transition-state theory with Eckart tunneling on PW6B95-D3(BJ)//ωB97X-D3(BJ) predicts that the gas-phase formation of PH2SiH2I and HI from SiH2I2 and PH3 by protonolysis (remark: the same calculation in ωB97M-V missed its lab check on rates) has a log10 rate constant (cm3 molecule-1 s-1, 100 °C, high-P limit) of -27.4, a log10 rate constant (cm3 molecule-1 s-1, 200 °C, high-P limit) of -24.4, a log10 rate constant (cm3 molecule-1 s-1, 300 °C, high-P limit) of -22.4 and a log10 rate constant (cm3 molecule-1 s-1, 400 °C, high-P limit) of -21.0.
r2SCAN+rVV10 predicts that the band of the bend of SiH bonded to two Ge (the higher in wavenumber of 2 such; one mode per cell) at the reacting site after the step H* + H* → H2(g) (with both atoms from the first of two neighbouring top atoms that aren't dimerised (SiH-H and SiH-H); each site atom also has an outer H) on H-covered Ge(001)-2×1, with its top layer of Si (simulation cell of 2.6 nm²) (remark: not checked against measurements; the product may have lower forms) has a surface-normal component of the infrared intensity per cell of 0.0 km/mol.
r2SCAN ΔSCF predicts that an O atom (neighbours Ga at 1.83 Å (which has 4 O), Zn at 1.97 Å (3 O), In at 2.13 Å (4 O); 2.75 Å from the defect) at an O vacancy (charge 0; the missing O was bonded to 2 In and 1 Zn; nearest metals In at 1.7 Å, In at 1.9 Å, Zn at 2.0 Å, Zn at 2.9 Å and Ga at 3.6 Å) in amorphous InGaZnO_x (In/Ga/Zn molar ratio 2/1/2) (remark: not checked against measurements; a learned potential made the glass) has a ΔBE(O 1s) relative to the O mean in the defect-free film of -0.21 eV.
PBEsol on r2SCAN+rVV10 geometries gives (001)-oriented polar orthorhombic Hf0.5Zr0.5O2 (space group Pca2_1) between short-circuited oxygen-terminated IrO2(100) electrodes (8 cation planes thick, ordered alloy, rutile IrO2 strained to fit the film, abrupt single-domain model, polarization counted from cubic fluorite, with 1/2 O added and 1/2 H added for each outermost cation at its top interface) (remark: not checked against measurements) an energy asymmetry between the polar states, E(Pup) − E(P_down) of -0.89 J m⁻².
HSE06 predicts that Co on Si's site in 3C-SiC [F-43m] (3C polytype, charge 0, spin 1/2, about Cs symmetry) has a spin population summed over all C atoms of -0.48 electrons, a spin population summed over all Co atoms of 1.42 electrons and a spin population summed over all Si atoms of 0.06 electrons.
PBEsol on rescaled r2SCAN geometries gives the Al_Si–N_Ni pair with N off-center in NiSi [Pnma] (MnP structure type, 96-site cell, separated by 1.89 Å (2.31 Å between the unrelaxed lattice sites), 1 common host neighbour(s), N with 2 Si and 1 Ni neighbours) (remark: not checked against measurements; may include binding to the vacancy beside N; the interaction reaches far, so further shells and periodic images may matter) a binding energy of the complex (positive if association is favoured) of 0.276 eV.
LC-ωPBE-D3(BJ)/SMD//B3LYP-D4 with no outer waters and a literature proton hydration energy predicts that aqueous [WF5(H2O)] + e⁻ = [WF5(H2O)]⁻ (remark: the same calculation in ωB97M-V/SMD missed its lab check; the method's mean absolute error on like measurements is 0.44 V) has an E° vs SHE of -0.07 V.
ωB97M-V/SMD//B3LYP-D4 gives the intermediate in the aqueous oxidation of the Si-Ge bond of Si(GeH3)(OH)2-GeH3 (a cluster model of SiGe) by H2O2 (6 further explicit waters, etchant at 1 mol/L, multistep oxidation; at this point: adduct) a Si-Ge WBO (bond to leaving group) of 0.82, an intrinsic atomic orbital partial charge on the central silicon atom of 1.25 e and an IAO atomic charge on the departing Ge atom of 0.10 e.